First-principles data

* Ca2O2BrCl2 [C2/m]: OFR2 density of states within about 0.4 eV of the Fermi level 0.337 states/eV per atom
* IrNi2 [P-6m2, no. 187]: HISS (remark: doubtful: the cell isn't fully relaxed) lowest optical phonon at the zone centre (negative if imaginary) -278.5 cm⁻¹
* 1T-VS2 [P-3m1], +1.2% uniaxial strain along [11-20]: r2SCAN net moment 0.3 μB per atom
* Ir2Ti2Eu [I4/mmm, no. 139], lattice fixed to that of CaTi2Ir2: PBEsol lowest optical phonon at the zone centre (negative if imaginary) 89.56 cm⁻¹
* Mo2InTlO8 [P-3m1, no. 164]: LDA lowest optical phonon at the zone centre (negative if imaginary) -57.67 cm⁻¹
* PbMn4Nb [F-43m, no. 216]: LDA density of states within about 0.2 eV of the Fermi level 1.361 states/eV per atom, spin polarisation near the Fermi level 15.16 %, largest spin moment on one atom 0.689 μB
* orthorhombic Ga2Se3: PBEsol calculated band gap 0.5 eV [experiment: Ga2Se3 (β, Cc): band gap = 1.98 eV (300 K, indirect, optical absorption)]
* SnAg2BeS4 [I-4, no. 82]: PBEsol elastic Debye temperature 260.2 K